DFT results

At the PET-OMat-S (machine-learned potential) level, tin dioxide (space group Fd$\bar{3}$m) ([110], [001] shear strain component = +1.5%) shows a total energy per atom referenced to zero strain of 0.741 meV/atom and a shear stress of 1.013 GPa.